First-principles data

With SG4, we obtain for Nb6Mo2WPt3 (space group Immm) (remark: doubtful: the cell and its end members may not have kept one structure) a Nb2MoPt–Nb2WPt mixing energy (Fm-3m endmembers as reference) of -1.493 meV/atom.